First-principles data

We ran r²SCAN on LiV2Mn6Ru16Al6Si (Fm-3m) and found that its calculated E_gap is 0.00 eV. When triclinic ZnPdScF7 (P1, #1) is calculated with r²SCAN, the site magnetic moment (max.) is 1.36 Bohr magnetons, the saturation magnetization is 0.00 T and the energy by which FM order is favored over the best competing order is -85 meV per magnetic atom. We ran r²SCAN on tetragonal CaMo (P4/nmm, #129) and found that its formation energy is 0.04 eV atom⁻¹. When orthorhombic PdSi2P3 (Imm2, #44) is calculated with r²SCAN, the formation energy is -0.31 eV atom⁻¹. We ran r²SCAN on hexagonal Mn2BiSb (P-6m2, #187) and found that its formation energy is -0.14 eV atom⁻¹. We ran r²SCAN on GaV12O30 (Pmm2) and found that its V/N is 12.8 Å³/atom. We ran r²SCAN on monoclinic Cs2Hg(TeO3)2 (C2/m, #12) and found that its rigidity modulus is 13 GPa and its modulus of elasticity is 33 GPa. When cubic HfNbCu2 (Pm-3m, #221) is calculated with r²SCAN, the density ρ is 10.48 g cm⁻³, the E_compound − E_competing phases is 183 meV atom⁻¹, the cohesive energy is 5.10 eV atom⁻¹ and the density of states at the Fermi energy is 0.89 per eV per atom.